DFT results

Crystal; Symmetry; System; Theory; Remark; Result
SiC; F-43m; Nb on Si's site at the C core of the 30° Shockley partial, Burgers vector 1/6⟨112⟩, line along ⟨110⟩, glide plane (111), core structure: glide set, with its core atoms paired along the line, one defect per 12.3 Å of line; r2SCAN meta-GGA; this method missed its lab check in Si; binding energy to the dislocation (positive if they attract, charge +1) 0.94 eV
silicon; Fd-3m, cubic; copper replacing silicon at the Shockley partial of 30° character, Burgers vector 1/6⟨112⟩, line along ⟨110⟩, glide plane (111), core structure: glide set, with its core atoms paired along the line, one defect per 15.4 Å of line; HSE06 on r2SCAN geometries; the same calculation in r2SCAN missed its lab check; "binding energy to the dislocation (positive if they attract, charge -1) 1.47 eV; binding energy to the dislocation (positive if they attract, charge 0) 1.40 eV"
gallium antimonide; F-43m, cubic; hydrogen interstitial at the Ga-core 30-degree Shockley partial, Burgers vector 1/6⟨112⟩, line along ⟨110⟩, glide plane (111), core structure: glide set, with its core atoms paired along the line, one defect per 17.3 Å of line; r2SCAN meta-GGA; "this method missed its lab check in Si; includes the potential of a charged line, which depends on the cell"; "binding energy to the dislocation (positive if they attract, Fermi level 0.09 eV above the valence band) 1.31 eV; binding energy to the dislocation (positive if they attract, Fermi level 0.36 eV above the valence band) 1.20 eV"